Simulation summary

Formula & System & Functional & Remark & Result \\
\hline
free-standing (011) slab of polar orthorhombic (Pca21) HfO2 with 8 cation layers & polar axis c, with 1 × (O replaced by N on the positive face and H⁺ added on the negative face) per 37 Å² cell & r²SCAN+rVV10 & the same calculation in HSE06 missed its lab check; sensitive to the arrangement of H; the k-mesh can miss a band edge & depth of the bulk valence band maximum below the vacuum level of the positive polar face 6.46 eV; ionization energy from the bulk VBM at the negative polar surface 6.17 eV \\
slab model of the monoclinic ZrO2 (-101) surface (P21/c, free-standing, 8 cation layers) & 1×2 cell, bare & one-shot HSE06 on r²SCAN+rVV10 orbitals and geometries & not checked against measurements; the k-mesh can miss a band edge & energy from the valence band maximum to the vacuum level (average of both surfaces) 7.47 eV; electron affinity E_vac − EC (avg. of both sides) 1.92 eV; calculated band gap Eg (counting any surface states) 5.55 eV \\